## ordered Mg0.5Zn0.5O in R-3m, No. 166
PBEsol+D3 results
total energy with respect to the P-3m1-ordered phase: -4.433 meV per atom